DFT results

* cubic scandium oxide (Ia-3, No. 206), point defect Ca_{Sc} (site 1 of 2), 1 in 16: GGA-PBEsol calculated width of the largest electronic gap close to EF 3.851 eV, calculated E_gap (HOMO-LUMO) 0.000 eV [measured: undoped Sc2O3 (Ia-3): band gap 5.9 eV (single crystal)]